Calculated properties

WTa2Ru5 [Fmm2] | r²SCAN | ΔHf -0.1 eV atom⁻¹
epsilon-Cu3Sn [Pmmn] | optB86b-vdW | DOS near EF (about ±0.2 eV) 0.263 states/eV per atom
Ru3CoNi2 [Pmmm] | PET-OMat-S (machine-learned potential) (remark: without LO-TO splitting) | highest Γ-point phonon frequency 231 cm⁻¹
Ca3CuAg2 [P4/mmm] | r²SCAN | (ρλ)_c 9.752 10⁻¹⁶ Ω m²
LaCoNiGa5 [Imm2] | SevenNet-l3i5 (machine-learned potential) | modulus of rigidity (Hill average) 25.41 GPa | Young's modulus E in the Hill approximation 69.81 GPa | highest Γ-point phonon frequency of the simulation cell 289.6 cm⁻¹ | mixing enthalpy with respect to Immm LaCo2Ga5 and Immm LaNi2Ga5 -3.886 meV per atom | Poisson's ratio (Voigt–Reuss–Hill average) 0.373 | polycrystalline longitudinal sound velocity 4.138 km/s
AlBNP [P3m1], -3% uniaxial strain parallel to [1-100] | DD-PBE0 | calculated Eg (direct) 2.024 eV
Sr4Sb2O [I4mm] | PBEsol+D3 (remark: doubtful) | compression modulus 48 GPa
Zn2HgSe2Te [Cm] | WC | average volume per atom 26 Å^3/atom
SrCu4P2 [R-3m] | r²SCAN (remark: without LO-TO splitting) | highest Γ-point phonon frequency 297 cm⁻¹
ScBiO4 [C2/c] | GW (G₀W₀@PBEsol) | calculated Eg (direct) 2.271 eV
Cs4TlI4Cl [I4] | HSE | a 11.83 Å | c lattice constant 7.776 Å | theoretical density 3.901 g/cm³ | average nearest-neighbor distance 3.455 Å | minimum first-shell coordination distance d_min of Tl 3.008 Å | largest Tl–ligand distance in the first coordination shell 3.008 Å
Mn2CoGe [F-43m], (001) biaxial strain, ε = -1% | PET-OMat-S (machine-learned potential) | softest optical mode frequency at q = 0 (negative if unstable) 212.5 cm⁻¹
YNi2Ge [R-3m] | SevenNet-l3i5 (machine-learned potential) | softest optical mode frequency at q = 0 (negative if unstable) 66.21 cm⁻¹
CeCuGe [P63/mmc] | GAM (remark: doubtful: it relaxed to a cell whose proportions differ from the given one's by over 8%) | ΔHf -0.4 eV atom⁻¹
V2TaSn [Cmcm], (001) biaxial strain, ε = -0.75% | HSE | softest optical mode frequency at q = 0 (negative if unstable) 65.29 cm⁻¹
Pd2InAl [Fm-3m] | GGA-PBEsol | ΔHf -0.7 eV atom⁻¹